Computed values

## orthorhombic disilicon dinitride oxide (Si2N2O) [No. 36], B–Al complex (BSi–AlSi), charge 0, spin 1, about C1 symmetry, nucleus: O with 1 B at 1.44 Å and 1 Si at 1.63 Å, 2.42 Å from the atom with the most spin
DFT-HSE06 results
¹⁷O HFC principal value Aii (lowest in magnitude): -9.73 MHz
¹⁷O HFC principal value Aii (second largest in magnitude): -17.9 MHz
oxygen-17 hyperfine interaction tensor eigenvalue farthest from zero: -21.0 MHz
core-polarisation term of the isotropic ¹⁷O HFCC: 5.00 MHz

## breakdown of Mo(CO)2* into Mo(CO)* and CO* on an Mo(110) surface carrying a preadsorbed C layer of 11.6 atoms per nm², A = 1.12 nm²
optB88-vdW//rev-vdW-DF2 results
remark: the same calculation in rev-vdW-DF2 missed its lab check on clean surfaces' barriers; the surface itself rearranges; the layer rearranges into a lower form than its reference; the layer has a lower arrangement that the search missed; counts from the reactant's rearranged layer; the search may have missed a lower arrangement of the layer; may include a further rebuilding of the surface
intrinsic activation energy of the surface step, from the adsorbed reactant: 1.26 eV
reverse reaction barrier with respect to separately adsorbed products: 0.75 eV

## ZrSSe (S-Zr-Se from the bottom) on ZrSe2 bilayer in AbC BcA stacking, stacking sequence read from the bottom up, capital letters denote anions, lattice-matched by strain
HSE06 on r²SCAN+rVV10 geometries results
remark: not checked against measurements
calculated band gap: 1.00 eV

## gas-phase protolysis Ti(N(CH3)2)3Cp + CH3OH → Ti(N(CH3)2)2(CH3O)Cp + HN(CH3)2
PW6B95-D3(BJ)//ωB97X-D3(BJ) results
remark: the same calculation in ωB97M-V missed its lab check on activation energies
Δ‡H at 298 K (singlet PES, referenced to separated reactants): 14.0 kJ/mol

## free-standing (100) slab of tetragonal (P42/nmc) Hf0.5Zr0.5O2 with 8 cation layers, uncapped, 1×2 surface supercell, Hf and Zr each occupying every other cation plane, face indexed on a 3.6 × 3.6 × 5.2 Å lattice
r²SCAN+rVV10 results
remark: this method missed its lab check; it may have no barrier to the lower form; only metastable
cation interlayer relaxation Δd_7,8 vs. bulk (counted from the higher-E_vac surface): -23.6 %

## SiH2(NEt2)2 adsorbed on bare Ti(0001), coverage 0.64 per nm², reacted: split into SiC8H20N2 (on Ti) and 2 × H (on Ti), 1 Si-H and 1 C-H bonds opened
vdW-DF2 results
remark: the same calculation in r2SCAN+rVV10 missed its lab check
reactive adsorption energy relative to the gas-phase molecule (negative = exothermic): -3.21 eV

## O vacancy near the a-Al2O3/monolayer-WSe2 interface, within a-Al2O3, 4.9 Å beyond interface 2, first shell of 3 Al
HISS results
remark: one site in one model; a metastable level in HSE06; the same calculation in HSE06 missed its lab check
thermodynamic charge transition level ε(+1/0) relative to the valence band maximum of monolayer WSe2: 0.80 eV

## gaseous SnMe3(OH), name: hydroxotrimethyltin
G0W0@ωB97X-D3(BJ)//ωB97X-D3(BJ) results
remark: not checked against measurements
vertical ionization energy from occupied level 2 (counted from the HOMO, degenerate levels as one): 10.4 eV
vertical ionization energy from occupied level 3 (counted from the HOMO, degenerate levels as one): 11.4 eV
vertical ionization energy from occupied level 4 (counted from the HOMO, degenerate levels as one): 14.0 eV
vertical ionization energy from occupied level 5 (counted from the HOMO, degenerate levels as one): 14.1 eV
vertical ionization energy from occupied level 6 (counted from the HOMO, degenerate levels as one): 14.3 eV
vertical ionization energy from occupied level 7 (counted from the HOMO, degenerate levels as one): 14.6 eV

## metathesis reaction RhCl(CO)2 + GeH4 → RhH(CO)2 + GeH3Cl in the gas phase
transition-state theory with Eckart tunneling on ωB97M-V//ωB97X-D3(BJ) results
remark: not checked against measurements; overstated, as the saddle lies below the reactants
base-10 logarithm of the limiting high-pressure rate constant k∞ in cm³ molecule⁻¹ s⁻¹ at 100 °C: -10.5
base-10 logarithm of the limiting high-pressure rate constant k∞ in cm³ molecule⁻¹ s⁻¹ at 200 °C: -10.6
base-10 logarithm of the limiting high-pressure rate constant k∞ in cm³ molecule⁻¹ s⁻¹ at 300 °C: -10.9
base-10 logarithm of the limiting high-pressure rate constant k∞ in cm³ molecule⁻¹ s⁻¹ at 400 °C: -11.2

## elementary step Rh(C2H4)2* → Rh(C2H4)* + C2H4* on RhAl(110) (Al/Rh termination) precovered with 5.9 AlCl per nm², A = 1.01 nm²
rev-vdW-DF2 results
remark: this method puts whole depositions too far uphill; an adsorbed state may be short-lived
reaction energy with each species adsorbed separately: -0.77 eV

## 5-fold site on the GaF3(01-12) surface, ligand transfer F* + GeCl4 → Cl* + GeFCl3, which hands Cl to a top Ga atom (originally bonded to 5 F), cell area 2.01 nm²
r²SCAN+rVV10 results
remark: not checked against measurements; the ligand ends on another atom
ΔE from the most strongly bound state found to the isolated products: 1.27 eV

## sphalerite-type ZnS(110) with a 2:1 mix of molecular and dissociated (SH + H) H2S, totaling one molecule per surface Zn, band of the symmetric S-H stretch of hydrogen-bonded SH2 bonded to Zn (one mode per cell) at the reacting site after the step S-H* + MoO2Cl2 → S-MoO2Cl* + HCl, simulation cell of 1.2 nm²
r²SCAN+rVV10 results
remark: the product may have lower forms; rough for a hydrogen-bonded group
Morse-estimated fundamental ν01: 2221 1/cm

## the reaction Ni(CH2CHCH2)2* → Ni(CH2CHCH2)* + CH2CHCH2* on Ni/Si-terminated NiSi(111) precovered with 7.8 Ni per nm², 1.16 nm² cell
RPBE//rev-vdW-DF2 results
remark: an adsorbed state may be short-lived; the barrier may be far too high, as the path may not begin at the reactant's lowest pose
intrinsic activation energy of the surface step, from the adsorbed reactant: 0.55 eV

## amorphous Si52N56H16 (a model of Si-rich SiN:H at 13 at.% H concentration), reaction Si-N + HCl → Si-Cl + H-N of one molecule with one Si-N bond, for one representative 1.71 Å Si–N bond, attacked Si coordinated by 4 N, leaving N by 3 Si, at 105° and 117° to the breaking bond
r²SCAN+rVV10 results
remark: not checked against measurements; the glass is a bond-switching model
pre-reaction complex (PRC) formation energy from the free gas molecule and the empty glass host: -0.08 eV

## m-zirconium(IV) oxide, Mg–Cl complex (MgZr–ClO), lowest formation energy configuration for each q
DFT-HSE06 results
remark: the supercell may bias an open shell's anisotropy; unreliable, as a carrier is only weakly bound; not checked against measurements
(-1/-2) charge transition level above the VBM at -1.5% hydrostatic volume change: 5.248 eV
(-1/-2) charge transition level above the VBM at +1.5% hydrostatic volume change: 5.188 eV
ε(-1/-2) − E_VBM at +2% biaxial (001) strain: 5.103 eV
(-1/-2) charge transition level above the VBM at -1% strain under uniaxial stress along [100]: 5.254 eV
(-1/-2) charge transition level above the VBM at +1% strain under uniaxial stress along [100]: 5.163 eV

## amorphous HfO2 on an amorphous InGaZnO4 substrate, In atom (bonded to 4 O at 2.03 to 2.12 Å; 4.8 Å from the defect's centre; 5.6 Å into the amorphous InGaZnO4 from the other interface) at an O vacancy with added 2 H (charge +4; 5.5 Å into the amorphous InGaZnO4 from the interface) in a stack
DFT-HSE06 results
remark: one small model of the interface; includes a wider rearrangement of the stack; atoms move off their sites; the passivant doesn't stay bonded at the defect
ground-state IAO charge of In: 1.21 e

## W at the coincidence interface between Ir(111) and bilayer graphene, energetically most stable site, solute density 1 per 0.83 nm², commensurate at 13:16 surface cells, rotated through 13.9°, graphene lattice strained by -0.5% and -0.5%
r²SCAN+rVV10 results
remark: an idealized interface, with no sites tried inside the graphene
shortest W-Ir distance from the solute: 2.62 Å
Bader charge of the W solute: 1.44 e
Hirshfeld-projected local moment on the W impurity atom: 0.00 Bohr magnetons
Voronoi volume of the W solute: 13.7 Å³

## 2×1 reconstruction of clean Si0.75Ge0.25(001), band of the rock of PH2 bonded to Si (one mode per cell) at the reacting site after the step PH3(g) → PH2* + H* (at the two atoms of one dimer (bare Si and bare Si)), simulation cell of 2.4 nm²
rev-vdW-DF2 results
remark: the product may have lower forms
harmonic wavenumber: 668 1/cm

## Si0.5Ge0.5(100)-(2×1):Cl with one Cl per dimer atom, C atom (in C2H5; bonded to 2 H and C, and to Ge of the surface) of reacted GaEt3 (split into C4H10ClGa (with Cl from the slab, on Cl) and C2H5 (on Ge)), surface concentration Γ = 0.82 nm⁻²
r²SCAN on r²SCAN+rVV10 geometries results
remark: one random arrangement of the alloy; other products may be lower
ground-state q_Bader(C): -0.28 e
Q_Bader of C (final state, incl. core-hole charge): -1.19 e
increase in the adsorbate's Bader electron population with the core hole (an overestimate of the charge transfer): 0.49

## hydroxylated m-HfO2(-111) with 2.3 terminal and 2.3 bridging OH groups per nm², band of the Hf-O stretch of OH bonded to Hf (one mode per cell) at the reacting site before the step O-H* + O-Hf(OH)3* → (O)2Hf(OH)2* + H2O (earlier: HfCl4 binds at O-H and loses Cl as HCl, then H2O replaces the grafted group's Cl with OH, releasing HCl (three times)), simulation cell of 1.3 nm²
DFT-PBEsol results
average bond length for the stretching mode: 1.918 Å

## shorted MIM capacitor with a wurtzite AlN(0001) dielectric and W(110) electrodes, 8 cation planes thick, bcc W strained to fit the film, abrupt single-domain model, polarized from bottom to top, with one N vacancy in the layer of cation plane 6 from the bottom, one per 42 Å², neutral cell, planes counted from the interface that the polarization points away from
r²SCAN+rVV10 results
remark: not checked against measurements
LDOS at EF (cation plane 1): 0.012 per eV per cation
LDOS at EF (cation plane 2): 0.00099 per eV per cation
LDOS at EF (cation plane 3): 0.00012 per eV per cation
LDOS at EF (cation plane 4): 3.9e-05 per eV per cation
LDOS at EF (cation plane 5): 0.00014 per eV per cation
LDOS at EF (cation plane 6): 0.00067 per eV per cation

## amorphous ZnSnO3 network, reaction Zn-O + NH3 → Zn-NH2 + H-O of one molecule with one Zn-O bond, typical 2.1 Å Zn–O bond, attacked Zn bonded to 6 O, leaving O to 3 Zn and 1 Sn at angles 89°, 107°, 148° to the bond, in the product
r²SCAN+rVV10 results
remark: a learned potential made the glass; other bonds change too
attacked-Zn Bader charge: 1.30 e
q_Bader(leaving O): -1.31 e
QTAIM charge of the molecule's N atom: -1.33 e
Bader effective charge of the H atom that undergoes transfer: 0.66 e

## Nb segregant at the Ta-terminated Rh(111)/WC-type TaN(0001) coincidence interface, areal solute density 1/1.00 nm⁻², commensurate 16:13 surface cells, θ = 13.9°, ε(TaN) = 1.5%, 1.5%
RPBE results
remark: not checked against measurements; an idealized interface, with no sites tried inside the TaN
segregation energy at the most stable site, relative to a substitutional site in bulk Rh (negative = favorable segregation): 0.14 eV

## near-interface V_Ga, fully strained (pseudomorphic) Al0.25Ga0.75N on GaN(0001), 1.6 Å into Al0.25Ga0.75N from interface 1, Ga-face (0001) GaN against Al0.25Ga0.75N, site bonded to 4 N
HISS results
remark: one site in one model; the defect moves or rebonds away from this site; the same calculation in HSE06 missed its lab check
+4/+3 CTL relative to the GaN VBM: 0.43 eV
+3/0 CTL relative to the GaN VBM: 1.11 eV

## gallium monoarsenide (GaAs) [No. 216], ordered alloy with germanium at a site fraction x = 1/8 on the gallium sublattice, electrically neutral F-43m cell of Ga7GeAs8, shear loading along [11-2] on (111), fully relaxed apart from the imposed shear
DFT-r2SCAN results
E_strain at shear strain γ = 1.4%: 0.4 meV per atom
E_strain at shear strain γ = 3.5%: 2.2 meV per atom
E_strain at shear strain γ = 7%: 8.1 meV per atom
E_strain at shear strain γ = 10.5%: 17.1 meV per atom
E_strain at shear strain γ = 14%: 29.3 meV per atom
E_strain at shear strain γ = 17.5%: 44.7 meV per atom

## bare WC(0001), ending in W, ordered monolayer of the phosphonic acid C18H39O3P (R-PO(OH)2 → RPO3H* + ½ H2, R = octadecyl), 3.9 molecules per nm², 2 per cell
optB88-vdW on rev-vdW-DF2 geometries results
remark: this kind of calculation missed its lab check; such changes were mostly too negative; noisy by about 0.05 eV
work function shift ΔΦ on coating: -2.80 eV

## Ta at the Σ19(331)[1-10] STGB in fcc Cu, ground-state solute position, one solute per 1.11 nm² of boundary
DFT-r2SCAN results
shortest Ta-Cu distance from the solute: 2.58 Å
Bader charge of the Ta solute: 1.19 e
Voronoi volume of the Ta solute: 12.9 Å³

## Al(CH3)3* on Al/Ir-terminated IrAl(110) precovered with 9.8 F*/nm², A = 1.02 nm²
rev-vdW-DF2 results
remark: the surface itself rearranges; the layer rearranges into a higher form than its reference, and a lower one may exist; an adsorbed state may be short-lived; it may split as it lands; the layer has a lower arrangement that the search missed; the search may have missed a lower arrangement of the layer; may include a further rebuilding of the surface
Bader charge on the adsorbate (net): 1.15 e
change in surface work function after adsorption: -0.62 eV
maximum harmonic vibrational wavenumber of the adsorbate: 3013 1/cm

## zinc-blende GaP [F-43m], Ru on Ga's site, charge +1
DFT-r2SCAN results
Ru-P bond length (4 nearest P atoms): 2.27 Å
Ru–P stretching force constant for the 4 nearest P neighbors: 10.0 eV/Å²

## alpha-aluminum(III) oxide [No. 167], Si–Ca complex (SiAl–CaAl), charge 0, atom: O with 1 Si at 1.83 Å, 2 Al at 1.84 to 1.90 Å and 1 Ca at 2.33 Å, 1.8 Å from the defect
PBEsol ΔSCF on r²SCAN geometries results
remark: such values missed their lab check
O 1s BE shift vs. pristine crystal: -0.05 eV

## O vacancy near the interface of SiO2 on the polar faces of GaN, 6.1 Å into the amorphous SiO2 from interface 1, the Ga face, (0001), of GaN against SiO2, total charge 0, reaction: Si-Si + HF → Si-F + H-Si
r²SCAN+rVV10 results
remark: one path at one site in one model; may include a change elsewhere in the stack; not checked against measurements
Ea,fwd: 1.11 eV
reverse energy barrier: 3.96 eV
reaction energy, ΔE: -2.85 eV

## rutile germanium(IV) oxide, O vacancy defect (VO), total magnetization (μB): 0 for q = +2, 1 for q = +1
DD-r²SCAN results
remark: one charge is never the lowest (negative U)
E(2+/1+) - E_VBM: 3.41 eV
E_CBM - E(2+/1+): 1.59 eV